Simulation summary

Li2TiF6 [P-31m] | r2SCAN+rVV10 | net magnetic moment μ 0.00 μB/atom